gaseous SH, name: sulfanyl radical by ωB97M-V//ωB97X-D3(BJ) => S 3p share of the extra electron's orbital in the relaxed anion 98 %, root-mean-square radius of the extra electron's orbital in the relaxed anion 1.4 Å
gaseous MoSCl, name: chlorosulfidomolybdenum by ωB97M-V//ωB97X-D3(BJ) => S 3p share of the extra electron's orbital in the relaxed anion 47 %, Mo 4d share of the extra electron's orbital in the relaxed anion 43 %, Cl 3p share of the extra electron's orbital in the relaxed anion 4 %, share of the extra electron's orbital in the relaxed anion that lies outside the free atoms' occupied shells 6 %, root-mean-square radius of the extra electron's orbital in the relaxed anion 1.9 Å
gaseous SbS2, name: antimony disulfide by ωB97M-V//ωB97X-D3(BJ) => S 3p share of the extra electron's orbital in the relaxed anion 86 %, Sb 5p share of the extra electron's orbital in the relaxed anion 6 %, Sb 5s share of the extra electron's orbital in the relaxed anion 5 %, root-mean-square radius of the extra electron's orbital in the relaxed anion 2.0 Å
gaseous GeS2, name: germanium disulfide by ωB97M-V//ωB97X-D3(BJ) => S 3p share of the extra electron's orbital in the relaxed anion 56 %, Ge 4p share of the extra electron's orbital in the relaxed anion 21 %, Ge 4s share of the extra electron's orbital in the relaxed anion 17 %, share of the extra electron's orbital in the relaxed anion that lies outside the free atoms' occupied shells 6 %, root-mean-square radius of the extra electron's orbital in the relaxed anion 2.2 Å
gaseous SeS2, name: selenium disulfide by ωB97M-V//ωB97X-D3(BJ) => S 3p share of the extra electron's orbital in the relaxed anion 67 %, Se 4p share of the extra electron's orbital in the relaxed anion 32 %, root-mean-square radius of the extra electron's orbital in the relaxed anion 1.9 Å
gaseous AsS2, name: arsenic disulfide by ωB97M-V//ωB97X-D3(BJ) => S 3p share of the extra electron's orbital in the relaxed anion 86 %, As 4p share of the extra electron's orbital in the relaxed anion 7 %, As 4s share of the extra electron's orbital in the relaxed anion 5 %, root-mean-square radius of the extra electron's orbital in the relaxed anion 1.9 Å
gaseous RuS3, name: ruthenium trisulfide by ωB97M-V//ωB97X-D3(BJ) => S 3p share of the extra electron's orbital in the relaxed anion 61 %, Ru 4d share of the extra electron's orbital in the relaxed anion 38 %, root-mean-square radius of the extra electron's orbital in the relaxed anion 1.9 Å
gaseous Se(SH)2, name: bis(sulfanyl)selenium by ωB97M-V//ωB97X-D3(BJ) => S 3p share of the extra electron's orbital in the relaxed anion 48 %, Se 4p share of the extra electron's orbital in the relaxed anion 46 %, root-mean-square radius of the extra electron's orbital in the relaxed anion 2.3 Å
gaseous Ge(SMe)4, name: tetrakis(methanethiolato)germane by ωB97M-V//ωB97X-D3(BJ) => S 3p share of the extra electron's orbital in the relaxed anion 52 %, Ge 4s share of the extra electron's orbital in the relaxed anion 22 %, Ge 4p share of the extra electron's orbital in the relaxed anion 19 %, root-mean-square radius of the extra electron's orbital in the relaxed anion 2.5 Å